Simulation summary

Sn2MnO4 (P42/mbc) by HSE (remark: not the ground state) => max. atomic spin moment m_s 2.781 Bohr magnetons
ordered Mg0.5Cd0.5S0.5Te0.5 (R3m) by AFQMC => cohesive energy E_c 3.006 eV per atom
Al5As4Sb (I-4m2) by optB86b-vdW (remark: doubtful) => directionally averaged hole effective mass (harmonic mean) 0.244 m₀
Ag3Pt5 (Amm2) by EAM (force field) => volume 15 Å^3/atom
ε-Bi2O3, +3% biaxial strain in the (100) plane by MACE-MPA-0 (machine-learned potential) (remark: doubtful: it relaxed to a cell whose proportions differ from the given one's by over 8%) => strain energy per atom 8.529 meV/atom, mean biaxial stress (tension positive) 2.141 GPa
RbCdSbBr3Cl3 (P1), +0.8% uniaxial strain along [100] by r²SCAN => softest optical mode frequency at q = 0 (negative if unstable) 24.61 1/cm, relative permittivity ε_r (electronic contribution, averaged over directions) 3.237, long-wavelength refractive index n_∞ averaged over polarisation directions 1.799
YAg3Ge (P4mm) by PET-MAD-S 1.6 (machine-learned potential) => softest optical mode frequency at q = 0 (negative if unstable) 88.05 1/cm
Nb2CoNi3Si4 (C222) by rMS-RPBEl => magnetic moment per atom 0.1 μB per atom